Simulation summary

Task: estimate the PBEsol on HSE06 geometries result for a Sc<sub>Ti</sub> center in anatase (titanium dioxide) (charge 0, spin 1/2, about C2v symmetry, nucleus: Ti with 6 O at 1.83 to 2.09 Å, 2.09 Å from the atom with the most spin, mean of 2 alike) (remark: a lower, rearranged state exists).
Answer: isotropic ⁴⁷Ti hyperfine coupling a 2.42 MHz, axial ⁴⁷Ti hyperfine coupling b (A∥ = a + 2b) -0.11 MHz, quadrupole coupling eQVzz/h of ⁴⁷Ti 19.4 MHz and net spin on the atom (in its Voronoi cell) -0.020 electrons

Task: estimate the HSE06 result for a vanadium atom occupying a Ga lattice site in β-gallium oxide (in its lowest form at each charge) (remark: not checked against measurements).
Answer: change in formation energy at a hydrostatic volume change of -1.5% (charge +2, Fermi level at the valence band top) 38 meV, change in formation energy at a hydrostatic volume change of +1.5% (charge +2, Fermi level at the valence band top) -43 meV, change in formation energy at -2% biaxial strain in the (001) plane (charge +2, Fermi level at the valence band top) 76 meV, change in formation energy at +2% biaxial strain in the (001) plane (charge +2, Fermi level at the valence band top) 79 meV, change in formation energy at -1% strain under uniaxial stress along [100] (charge +2, Fermi level at the valence band top) 17 meV and change in formation energy at +1% strain under uniaxial stress along [100] (charge +2, Fermi level at the valence band top) -19 meV

Task: estimate the HSE06 result for a Si<sub>Hf</sub> center in ferroelectric orthorhombic hafnium oxide (net spin 1 μB at charge +1 and 0 μB at charge 0) (remark: from an extrapolated curve; such barriers missed their lab check, and real ones can be far lower).
Answer: Marcus capture barrier (electron capture at charge +1) 1.84 eV, classical capture barrier from the configuration-coordinate curves (hole capture at charge 0) 0.06 eV and Marcus capture barrier (hole capture at charge 0) 0.07 eV

Task: estimate the LAK with a full core hole on r2SCAN geometries result for an O atom (neighbours Ga at 1.84 Å (which has 3 O), Ga at 1.86 Å (4 O), Zn at 1.87 Å (4 O); 2.96 Å from the defect) at an O vacancy (charge 0; the missing O was bonded to 3 Ga; nearest metals Ga at 1.5 Å, Ga at 1.6 Å, Ga at 2.2 Å, Ga at 3.4 Å and Ga at 3.7 Å) in gallium zinc oxide (amorphous, 5 Ga per 1 Zn) (1 eV broadening, energy scale calibrated to ZnO's measured peak) (remark: not checked against measurements; a learned potential made the glass).
Answer: peak cross-section of the O K-edge absorption (1st of 2 peaks) 1.23 Mb and peak cross-section of the O K-edge absorption (2nd of 2 peaks) 0.96 Mb

Task: estimate the r2SCAN+rVV10 result for Co at the coincidence interface of Cu(111) with two sheets of 2H-MoS2 (substituting on the most compressed Cu site, one solute atom per 1.04 nm², matched at 19:12 surface cells, rotated by 6.6°, MoS2 strained by -0.2% and -0.2%) (remark: not checked against measurements; an idealized interface, with no sites tried inside the MoS2).
Answer: segregation energy from a substitutional site in bulk Cu (negative if bound) 0.02 eV

Task: estimate the r2SCAN+rVV10 result for the reaction Si-H + HBr → Si-Br + H2 of one molecule with one Si-H bond in a-SiCN:H with 21 at.% H (modeled as Si<sub>46</sub>N<sub>32</sub>C<sub>26</sub>H<sub>28</sub>) (at one 1.49 Å bond picked for a low transition state, with the attacked Si bonded to 1 H and 3 C, and the leaving H to 1 Si, with the molecule beside it, before it reacts) (remark: the glass is a bond-switching model).
Answer: distance from the attacked Si to the leaving H 1.50 Å, distance from the attacked Si to the molecule's Br 3.97 Å, distance from the molecule's Br to the transferred H 1.49 Å and distance from the leaving H to the transferred H 1.16 Å

Q: What does HSE06 on r2SCAN geometries give for an O atom (bonded to 2 In and 1 Ga; 3.31 Å from the defect) at interstitial H (charge +1; as a hydroxyl; nearest metals In at 2.4 Å, Zn at 2.5 Å, In at 2.6 Å, In at 2.7 Å and In at 3.0 Å) in amorphous In-Ga-Zn oxide (In:Ga:Zn = 5:1:6) (remark: such values missed their lab check; a learned potential made the glass; the sign means little, as η is near 1)?
A: The quadrupole coupling C_Q of ¹⁷O is 5.56 MHz.

Task: estimate the r²SCAN result for an O atom (bonded to 4 In; 2.86 Å from the defect) at an O vacancy holding one H (charge +1; as H on metal; the missing O was bonded to 4 In; nearest metals In at 2.2 Å, In at 2.2 Å, In at 2.4 Å, In at 2.6 Å and In at 3.6 Å) in indium gallium oxide (amorphous, 2 In per 1 Ga) (remark: such values missed their lab check; a learned potential made the glass).
Answer: quadrupole coupling C_Q of ¹⁷O 2.96 MHz and field-gradient asymmetry η 0.78

Q: What does HSE06 give for a Rh<sub>i</sub> center in diamond cubic silicon (charge +1, spin 1, about Td symmetry, nucleus: Rh with 10 Si at 2.45 to 2.75 Å, part of the defect and with the most spin) (remark: transition-metal guests' couplings missed their lab check; the orbital term is left out, and may be large)?
A: The principal ¹⁰³Rh hyperfine value (smallest in size) is 30.8 MHz, the principal ¹⁰³Rh hyperfine value (middle in size) is 30.8 MHz, the principal ¹⁰³Rh hyperfine value (largest in size) is 30.8 MHz and the core-polarization part of the isotropic ¹⁰³Rh hyperfine coupling is 8.67 MHz.

Q: What does r2SCAN + T-matrix and Boltzmann transport give for a vacancy on O's site in monoclinic ZrO2 (P21/c) (fourfold O site, neutral, 1e20 defects/cm³, axes a < b < c) (remark: this method missed its lab check; the host's anharmonic force constants fit less well than usual; a lower structure may have been missed; this charge state may not be the stable one)?
A: The lattice thermal conductivity at 300 K (along a) is 10.1 W/(m K), the lattice thermal conductivity at 300 K (along b) is 11.8 W/(m K) and the lattice thermal conductivity at 300 K (perpendicular to a and b) is 8.98 W/(m K).

Q: What does HSE06 on r2SCAN+rVV10 geometries give for monolayer AgInP<sub>2</sub>Se<sub>6</sub> in the CuInP<sub>2</sub>S<sub>6</sub> structure (relaxed from a polar start, dipole pointing down) (remark: not checked against measurements; it has no polar well)?
A: The electrostatic potential step (vacuum above minus below) is -0.001 V.

Task: estimate the r2SCAN+rVV10 result for one H<sub>2</sub>S molecule on free-standing nanoporous graphene (one C6 ring removed, 6 edge atoms each passivated by one H) (at the transition state for passing through).
Answer: widening of the opening (mean in-plane move of the nearest atoms away from the guest) 0.16 Å

Q: What does binary-encounter-Bethe (BEB) theory on G0W0 levels//ωB97X-D3(BJ) give for gaseous In(MeCp) (name: (methylcyclopentadienyl)indium) (remark: this method missed its lab check)?
A: The peak total electron-impact ionization cross section is 20.0 Å².

Q: What does r2SCAN ΔSCF on r2SCAN+rVV10 geometries give for an N atom (in C2H6N; bonded to 2 C, and to Ga of the surface) of the adsorbed product of the step Ti(NMe2)4 → Ti(NMe2)3* + NMe2* on clean GaAs(110) slab (coverage 0.74 per nm²) (remark: not checked against measurements; the product may have lower forms)?
A: The core-level N 1s binding-energy shift (relative to N bonded to 2 C and Ti in gaseous Ti(NMe2)4) is -0.59 eV, the initial-state part of the N 1s shift (relative to N bonded to 2 C and Ti in gaseous Ti(NMe2)4) is 0.84 eV and the final-state (screening) part of the N 1s shift (relative to N bonded to 2 C and Ti in gaseous Ti(NMe2)4) is -1.43 eV.

Q: What does binary-encounter-Bethe (BEB) theory on G0W0 levels//ωB97X-D3(BJ) give for gaseous ZrEt (name: ethylzirconium) (remark: not checked against measurements; a ground state's spin is unsure)?
A: The total electron-impact ionization cross section at 50 eV is 13.9 Å², the total electron-impact ionization cross section at 70 eV is 13.7 Å², the total electron-impact ionization cross section at 100 eV is 12.7 Å², the total electron-impact ionization cross section at 200 eV is 9.51 Å², the total electron-impact ionization cross section at 500 eV is 5.36 Å² and the total electron-impact ionization cross section at 1000 eV is 3.20 Å².

Q: What does HSE06 on r2SCAN geometries give for an H atom (neighbours Zn at 1.70 Å (which has 3 O), Zn at 1.84 Å (3 O); nearest O at 2.62 and 2.92 Å) at an O vacancy holding one H (charge +1; as H on metal; the missing O was bonded to 2 In and 2 Zn; nearest metals Zn at 1.9 Å, Zn at 2.2 Å, In at 2.4 Å, In at 2.4 Å and Zn at 3.1 Å) in indium zinc oxide (amorphous, 1 In per 3 Zn) (remark: such values missed their lab check, which had only other elements; a learned potential made the glass)?
A: The quadrupole coupling C_Q of ²H is 0.043 MHz and the field-gradient asymmetry η is 0.50.

Task: estimate the ωB97M-V/SMD//B3LYP-D4 with 12 explicit outer waters plus a DLPNO-CCSD(T) correction found without them result for the reaction [Au(CH<sub>2</sub>N<sub>5</sub>)(H<sub>2</sub>O)](aq) ⇌ [Au(CH<sub>2</sub>N<sub>5</sub>)(OH)]⁻(aq) + H⁺(aq) (ligand, in any protonation state: 5-aminotetrazolate) (remark: the same calculation in ωB97M-V/SMD missed its lab check; the method's mean absolute error on like measurements is 1.9 log units).
Answer: pKa at 25 °C 5.8

Task: estimate the r2SCAN ΔSCF on r2SCAN+rVV10 geometries result for a Cl atom (in Cl3Nb; bonded to Nb; Cl-Nb 2.31 Å) of reacted NbCl5 (split into Cl3Nb (on Al and Ru) and 2 × Cl (on Al and Ru)) on clean RuAl(110) slab (coverage 1.00 per nm²) (remark: not checked against measurements; other products may be lower).
Answer: core-level Cl 2p3/2 binding-energy shift (relative to Cl bonded to Nb in gaseous NbCl5, a mean over 5 such atoms, after adding the adsorbate-free surface's work function) -2.80 eV, initial-state part of the Cl 2p3/2 shift (relative to Cl bonded to Nb in gaseous NbCl5, a mean over 5 such atoms, after adding the adsorbate-free surface's work function) -0.87 eV and final-state (screening) part of the Cl 2p3/2 shift (relative to Cl bonded to Nb in gaseous NbCl5, a mean over 5 such atoms, after adding the adsorbate-free surface's work function) -1.93 eV

Q: What does r2SCAN with semicore states give for a Ga atom (bonded to 4 O at 1.77 to 1.89 Å) in a-InGaZnO (In:Ga:Zn = 1:3:6) (defect-free, quenched sample 6) (remark: such values missed their lab check; a learned potential made the glass)?
A: The quadrupole coupling C_Q of ⁷¹Ga is -21.2 MHz.

Task: estimate the PBEsol on HSE06 geometries result for a Pd<sub>Mg</sub> center in MgO (magnesium oxide) (Fm-3m) (charge +1, spin 1/2, about D4h symmetry, nucleus: Pd with 6 O at 2.05 to 2.21 Å, part of the defect and with the most spin).
Answer: net spin on the atom (in its Voronoi cell) 0.550 electrons

Q: What does rev-vdW-DF2 give for the reaction SiFN(CH3)2* → SiN(CH3)2* + F* on Co/Si-terminated CoSi2(110) (remark: not checked against measurements; the surface itself rearranges)?
A: The reaction energy (each species adsorbed separately) is -0.07 eV.

Task: estimate the r²SCAN result for the defect complex of Al_Si with off-centre N_Ni in NiSi (nickel monosilicide) (Pnma) (MnP type structure, 96-site supercell, 4.05 Å apart, on lattice sites 3.48 Å apart, sharing 1 host neighbour, N beside 3 Si and 1 Ni).
Answer: shortest N-Si distance 1.80 Å and displacement of N off the lattice site 1.03 Å

Task: estimate the RPBE//rev-vdW-DF2 result for RhCl(CO)<sub>2</sub>* → Rh(CO)<sub>2</sub>* + Cl* on Rh-precovered Al/Rh-terminated RhAl(110) (15.8 Rh/nm²) (1.01 nm² cell) (remark: the clean surface's value is doubtful).
Answer: energy of the transition state less that on the clean surface, both relative to the gas -0.43 eV

Q: What does r²SCAN give for a Ga vacancy near the interface between HfO<sub>2</sub> and GaAs(110) (5.0 Å into the GaAs from interface 2, the lower (110) face of GaAs against HfO2, at a site bonded to 4 As) (remark: one site in one model; a broken-symmetry spin state; the same calculation in HSE06 missed its lab check)?
A: The effective correlation energy U (charge -2) is 0.35 eV.